Task: estimate the DFT-PBE result for the neutral sulfur vacancy (V_S) (site 3 of 3) in trigonal W2Mo2S3Se5 [P3m1] (36-atom cell, from the pure elements) (remark: doubtful: it includes the strain energy of another functional's geometry).
Answer: E_form 2.89 eV

Q: What does DFT-PBEsol give for a neutral silicon antisite on the nickel site (Si_Ni) in L12 trinickel silicide (32-atom cell, Si-rich)?
A: The E_form is -0.69 eV.

Q: What does DFT-PBE give for a neutral Ga vacancy in GaBNSb [P3m1] (36-atom cell, from the pure elements) (remark: doubtful: it includes the strain energy of another functional's geometry)?
A: The E_form is -0.69 eV.

Task: estimate the DFT-PBEsol result for a neutral lithium interstitial defect (Li_i) in tetragonal HfSi5N8 [I-4] (28-atom cell, from the pure elements).
Answer: E_form 2.63 eV

Task: estimate the PBE+D3 result for the neutral selenium vacancy (V_Se) in trigonal Cd2HgS2Se [P3m1] (under +1.6% of biaxial strain in the (0001) plane (on the ordered crystal's own axes), 24-atom cell, from the pure elements) (remark: doubtful: it includes the strain energy of another functional's geometry).
Answer: E_form 1.59 eV

Task: estimate the DFT-PBE result for the neutral oxygen vacancy (V_O) (site 4 of 4) in monoclinic lanthanum tantalate (24-atom cell, from the pure elements).
Answer: E_form 6.34 eV

Q: What does DFT-PBEsol give for the neutral silicon vacancy (V_Si) (site 4 of 4) in trigonal SnSi4C5 [P3m1] (30-atom cell, from the pure elements)?
A: The E_form is 7.75 eV.

Q: What does DFT-PBE give for the neutral oxygen vacancy (V_O) in low cristobalite (silica) (24-atom cell, Si-rich) (remark: doubtful: it includes the strain energy of another functional's geometry)?
A: The E_form is 0.86 eV.

Q: What does AIREBO (force field) give for a neutral carbon vacancy (V_C) in cubic carbon (C) [Fd-3m] (54-atom cell, from the pure elements)?
A: The E_form is 6.95 eV.
When C (graphite, P63/mmc) is measured, the vacancy formation energy is 7 eV.

Q: What does SevenNet-l3i5 (machine-learned potential) give for a neutral zirconium self-interstitial (Zr_i) in β-Zr2N2S (40-atom cell, from the pure elements)?
A: The E_form is 3.59 eV.

Q: What does PET-OMat-S (machine-learned potential) give for a neutral sulfur self-interstitial (S_i) in hexagonal WMoS4 [P-6m2] (24-atom cell, from the pure elements) (remark: doubtful: it includes the strain energy of another functional's geometry)?
A: The E_form is 3.12 eV.

Q: What does PBE+D3(BJ) give for the neutral sulfur vacancy (V_S) in trigonal Hf2SSe2Te [P3m1] (24-atom cell, from the pure elements)?
A: The E_form is 4.60 eV.

Q: What does PET-OMAD-S (machine-learned potential) give for a neutral Ir-on-Y antisite in C15 YIr2 [Fd-3m] (24-atom cell, Ir-rich)?
A: The E_form is 1.23 eV.

Task: estimate the DFT (LDA) result for the neutral carbon vacancy (V_C) in rhombohedral Ca2Si3C [R32] (24-atom cell, from the pure elements) (remark: doubtful: it includes the strain energy of another functional's geometry).
Answer: E_form -1.08 eV

Q: What does DFT-PBEsol give for a neutral N vacancy (site 4 of 5) in In6N5P [P3m1] (36-atom cell, from the pure elements)?
A: The E_form is 1.61 eV.

Task: estimate the DFT (LDA) result for a neutral indium antisite on the gallium site (In_Ga) in rhombohedral InGaO3 [R3c] (40-atom cell, from the pure elements) (remark: doubtful: it includes the strain energy of another functional's geometry).
Answer: E_form 0.51 eV